Simulation summary

Task: estimate the ωB97M-V/SMD//B3LYP-D4 with no outer waters result for the uncharged aqueous species [TeF₂(OH)₂] (seesaw, singlet).
Answer: intrinsic atomic orbital charge on Te 2.23 e, mean intrinsic atomic orbital charge per F ligand -0.67 e, mean intrinsic atomic orbital charge per hydroxide ligand -0.44 e and intrinsic atomic orbital charge on the most positive H 0.419 e

Q: What does ωB97M-V/SMD//B3LYP-D4 with no outer waters give for aqueous [TeO2(OH)2]²⁻ (seesaw, singlet)?
A: The intrinsic atomic orbital charge on Te is 1.91 e, the mean intrinsic atomic orbital charge per oxo ligand is -1.25 e, the mean intrinsic atomic orbital charge per hydroxide ligand is -0.70 e and the intrinsic atomic orbital charge on the most positive H is 0.359 e.